* β-Si3N4 (P63/m), Mg on Si's site next to Mg on Si's site: HSE06 (remark: Mg_Si–Mg_Si(-4) may not be converged) binding energy of the complex for Fermi energy at the conduction band edge (energy cost of separating the pair) -2.40 eV
* CdAl4Sb4S (R3m, rhombohedral), (01-120) face, top layer a half layer of CdS, then Al4Sb4, from the bulk band edges: r²SCAN+rVV10 E_vac − E_VBM 5.0 eV
* LaRh2Bi2 (P21/m, monoclinic), (100) face, top layer Bi, then RhBi: r²SCAN directionally averaged tensile surface stress 1.0 N/m
* Zr5Sn2C3 (R-3m, rhombohedral), (0001) face, top layer Zr, then C and, on the other side, top layer Sn, then Zr and C: r²SCAN averaged surface energy E_surf 1.95 J/m2, mean surface stress (fxx + fyy)/2 (tension positive) 2.4 N/m